compound  case  theory  remark  XPS chemical shift of Hf 4f7/2 from the substrate component [eV]
hydroxylated m-HfO2(-111) slab with 2.3 singly coordinated and 2.3 bridge-bonded OH groups per nm² of surface  surface Hf atom (bonded to 6 O, and to N of the adsorbate; 1.8 Å below the adsorbate-free surface's top heavy atom) beside intact adsorbed MeNH2, at a coverage of 0.76/nm²  HSE06 ΔSCF on r2SCAN+rVV10 geometries  its lab check passed, but had no case like this; less sure for a transition metal in a compound  0.09